PbSnCaTe3 (Imm2) | LDA | harmonic average of the effective mass of holes over crystal directions: 0.140 m_0
Bi2GeS (I-42d) | SG4 (remark: doubtful: it relaxed to a cell whose proportions differ from the given one's by over 8%) | electronic density of states near the Fermi level (within about 0.2 eV): 0.501 states/eV per atom
RhScLi2O4 (P2/m) | PBEsol | heat of formation: -2.20 eV/atom
CaS2 (I4/mcm) | AK13 | average electronic part of the relative permittivity: 4.837 | directionally averaged long-wavelength refractive index: 2.199
Rh3Zr (Pm-3m), at the lattice parameters of TiRh3 | PBEsol | frequency of the lowest Γ-point optical mode (negative values denote imaginary frequencies): 189.5 cm^-1 | electron-phonon coupling constant λ: 0.319 | electron mean free path (EMFP) at 300 K: 10.01 nm
AlGa2InP4 (P-4m2), biaxial ε∥ = +0.5%, (001) plane | r2SCAN | average volume per atom: 21.7 Å^3/atom
RuV5 (Cmmm), biaxial ε∥ = +1.5%, (100) plane | r2SCAN | frequency of the lowest Γ-point optical mode (negative values denote imaginary frequencies): 208.2 cm^-1
Al2GaN3 (P3m1), at 1.5 gigapascals | r2SCAN | lattice constant a: 3.113 Å | c: 7.628 Å | density ρ: 4.297 g/cm3 | mean nearest-neighbour distance: 1.892 Å | smallest first-neighbour distance of gallium: 1.926 Å | longest Ga bond length in the first coordination shell: 1.956 Å